DFT results

Calculations on an In atom (with a share of the trapped electrons; neighbours O at 2.09, 2.17, 2.18 and 2.25 Å; nearest metal In at 3.02 Å; 2.69 Å from the defect) at interstitial H (charge -1; as a hydroxyl; nearest metals Ga at 2.3 Å, In at 2.6 Å, In at 2.7 Å, Ga at 2.7 Å and Ga at 2.7 Å) in amorphous oxide of In and Ga in the atomic ratio 1:1 with LAK on r2SCAN geometries (remark: such values missed their lab check, which had only other elements; a learned potential made the glass; metals trap two of the electrons, and in HSE06 such forms are almost never as stable as charge +1; includes a lasting rearrangement of the glass) yield a quadrupole coupling C_Q of ¹¹⁵In of -187 MHz and a field-gradient asymmetry η of 0.17.

With LAK on r2SCAN geometries, we obtain for an In atom (bonded to 5 O at 2.08 to 2.16 Å) in amorphous In-Ga oxide (In:Ga = 2:1) (defect-free, quenched sample 7) (remark: such values missed their lab check, which had only other elements; a learned potential made the glass) a quadrupole coupling C_Q of ¹¹⁵In of 117 MHz.

Calculations on an In atom (bonded to 5 O at 2.07 to 2.26 Å) (the lower in coupling of 2 such) in amorphous oxide of In and Ga in the atomic ratio 3:1 (pristine, quenched model 8) with LAK on r2SCAN geometries (remark: such values missed their lab check, which had only other elements; a learned potential made the glass) yield a quadrupole coupling C_Q of ¹¹⁵In of -198 MHz.

Calculations on an In atom (bonded to 6 O; 3.92 Å from the defect) at interstitial H (charge -1; as H on metal; nearest metals In at 1.8 Å, In at 2.1 Å, In at 2.8 Å, In at 3.1 Å and In at 3.2 Å) in amorphous oxide of In and Zn in the atomic ratio 5:1 with LAK on r2SCAN geometries (remark: such values missed their lab check, which had only other elements; a learned potential made the glass; usually not the lowest form at this charge; the sign means little, as η is near 1) yield a quadrupole coupling C_Q of ¹¹⁵In of -205 MHz.

With r²SCAN, we obtain for an In atom (bonded to 6 O; 2.75 Å from the defect) at interstitial H (charge +1; as a hydroxyl; nearest metals Zn at 2.4 Å, Ga at 2.6 Å, Zn at 2.6 Å, Zn at 2.7 Å and In at 2.8 Å) in a-In–Ga–Zn–O with cation ratio In:Ga:Zn = 5:1:6 (remark: such values missed their lab check, which had only other elements; a learned potential made the glass) a quadrupole coupling C_Q of ¹¹⁵In of 188 MHz and a field-gradient asymmetry η of 0.50.

Calculations on an In atom (with a share of the trapped electrons; neighbours O at 2.07, 2.20, 2.30 and 2.44 Å; nearest metal In at 2.90 Å; 1.64 Å from the defect) at an O vacancy with one H 2.5 Å away (charge -1; as H on metal; the missing O was bonded to 3 In and 1 Zn; the metals nearest to the vacant site are In at 1.6 Å, In at 1.8 Å, Zn at 2.7 Å, In at 2.7 Å and In at 3.3 Å) in a-In–Ga–Zn–O with cation ratio In:Ga:Zn = 5:1:3 with r²SCAN (remark: such values missed their lab check, which had only other elements; a learned potential made the glass; metals trap two of the electrons, and in HSE06 such forms are almost never as stable as charge +1) yield a quadrupole coupling C_Q of ¹¹⁵In of 265 MHz and a field-gradient asymmetry η of 0.72.

Calculations on an In atom (bonded to 6 O; 3.27 Å from the defect) at interstitial H (charge -1; as H on metal; nearest metals Ga at 1.6 Å, In at 2.0 Å, In at 3.1 Å, In at 3.3 Å and In at 3.4 Å) in a-In–Ga–Zn–O with cation ratio In:Ga:Zn = 4:1:1 with HSE06 on r2SCAN geometries (remark: such values missed their lab check, which had only other elements; a learned potential made the glass; usually not the lowest form at this charge; includes a lasting rearrangement of the glass) yield a quadrupole coupling C_Q of ¹¹⁵In of -145 MHz.

Calculations on an In atom (bonded to 6 O; 3.60 Å from the defect) at an O vacancy holding one H (charge +1; as H on metal; the missing O was bonded to 4 In; nearest metals In at 1.9 Å, In at 2.2 Å, In at 2.2 Å, In at 2.7 Å and In at 3.4 Å) in glassy In2O3 with LAK on r2SCAN geometries (remark: such values missed their lab check, which had only other elements; a learned potential made the glass) yield a quadrupole coupling C_Q of ¹¹⁵In of 299 MHz.

With r²SCAN, we obtain for an In atom (bonded to 4 O; 3.80 Å from the defect) at interstitial H (charge -1; as a hydroxyl; nearest metals Ga at 2.3 Å, Zn at 2.5 Å, Zn at 3.0 Å, In at 3.2 Å and Zn at 3.4 Å) in amorphous In-Ga-Zn oxide (In:Ga:Zn = 1:3:2) (remark: such values missed their lab check, which had only other elements; a learned potential made the glass; metals trap two of the electrons, and in HSE06 such forms are almost never as stable as charge +1) a quadrupole coupling C_Q of ¹¹⁵In of -106 MHz and a field-gradient asymmetry η of 0.85.

With LAK on r2SCAN geometries, we obtain for an In atom (bonded to 5 O; 3.14 Å from the defect) at interstitial H (charge +1; as a hydroxyl; nearest metals Ga at 2.4 Å, In at 2.8 Å, Ga at 2.8 Å, Ga at 3.0 Å and In at 3.1 Å) in a-In–Ga–Zn–O with cation ratio In:Ga:Zn = 1:4:1 (remark: such values missed their lab check, which had only other elements; a learned potential made the glass) a quadrupole coupling C_Q of ¹¹⁵In of -146 MHz.

Calculations on an In atom (bonded to 5 O; to 6 O without the defect; 2.77 Å from the defect) at an O vacancy (charge +2; the missing O was bonded to 4 In and 1 Zn; nearest metals Zn at 2.3 Å, In at 2.4 Å, In at 2.4 Å, In at 2.5 Å and In at 2.8 Å) in amorphous oxide of In and Zn in the atomic ratio 2:1 with HSE06 on r2SCAN geometries (remark: such values missed their lab check, which had only other elements; a learned potential made the glass; includes a lasting rearrangement of the glass) yield a quadrupole coupling C_Q of ¹¹⁵In of 275 MHz.

With LAK on r2SCAN geometries, we obtain for an In atom (bonded to 6 O; 3.86 Å from the defect) at an O vacancy (charge +2; the missing O was bonded to 1 In and 2 Ga; nearest metals In at 2.1 Å, Ga at 2.2 Å, Ga at 2.4 Å, Ga at 3.0 Å and Ga at 3.7 Å) in amorphous oxide of In and Ga in the atomic ratio 1:2 (remark: such values missed their lab check, which had only other elements; a learned potential made the glass; includes a lasting rearrangement of the glass) a quadrupole coupling C_Q of ¹¹⁵In of -153 MHz.